Computed values

[r2SCAN] Li2HfH4 (R-3m): magnetic moment per atom = 0.00 μB per atom
[r²SCAN+U] CsMnI3 (P63/mmc): magnetic moment per atom = 0.00 μB per atom
[HSE06] MgGa2SiN4 (I-42m): magnetic moment per atom = 0.00 μB per atom
[r²SCAN+rVV10] Ba3Zr2Te3S4 (I4/mmm): magnetic moment per atom = 0.00 μB per atom
[r2SCAN] Mg4Pt3Sb4 (P-43m): magnetic moment per atom = 0.00 μB per atom
[r2SCAN] CaAg2Tl (Fm-3m): magnetic moment per atom = 0.00 μB per atom
[HSE06] PbLuCuS3 (Cmcm): magnetic moment per atom = 0.00 μB per atom
[PBE] tetragonal LiInO2: magnetic moment per atom = 0.00 μB per atom